Computed values

[r²SCAN+rVV10 with independent particles and HSE06's gap, where absorption reaches 1 per μm] Ag3I2Cl [No. 44]: absorption onset (α = 1 μm⁻¹) = 2.51 eV
[r²SCAN with independent particles and HSE06's gap, where absorption reaches 1 per μm] Zr3Al4Zn3N10 [No. 160], gap: HSE06, wavelength: 589, thickness: 500 (remark: by direct transitions alone, 1.02 eV above the indirect gap): absorption onset (α = 1 μm⁻¹) = 3.43 eV
[r²SCAN with independent particles and G0W0's gap, where absorption reaches 1 per μm] Mo2Sb3O9(BO3) [P1], gap: G0W0, wavelength: 589, thickness: 500 (remark: by direct transitions alone, 0.16 eV above the indirect gap): absorption onset (α = 1 μm⁻¹) = 4.18 eV
[r²SCAN+rVV10 with independent particles and r²SCAN+rVV10's gap, where absorption reaches 1 per μm] YPtSb (yttrium platinum antimonide) [No. 216]: absorption onset (α = 1 μm⁻¹) = 0.67 eV